DFT results

r2SCAN gives an O vacancy in amorphous InGaZnO4 (cooled at 270 K/ps) (168-atom sample no. 2, Fermi level at the conduction band minimum, against ½O2) (remark: a learned potential made the glass; not checked against measurements; corrected for the glass's own relaxation) a formation energy at the most stable site (charge +2) of 1.87 eV.